Calculated properties

- MoCl6 (space group P-31m): rVV10 minimum optical phonon frequency ω_min at the Γ point (imaginary modes negative) 67.12 1/cm
- VIrCo (space group P6_3/mmc): DFT (LDA) density of states N(E) averaged over approximately EF ± 0.2 eV 0.737 states/eV per atom
- WTaTiC3 (space group P-6): BEEF-vdW (remark: without LO-TO splitting) highest phonon wavenumber at q = 0 (without LO–TO splitting) 657 1/cm
- Nb2CrMo3 (space group R-3m): r2SCAN+rVV10 density of states N(E) averaged over approximately EF ± 0.4 eV 1.017 states/eV per atom, E_mix (ref. NbCr2 and NbMo2, both Fd-3m) 18.12 meV atom⁻¹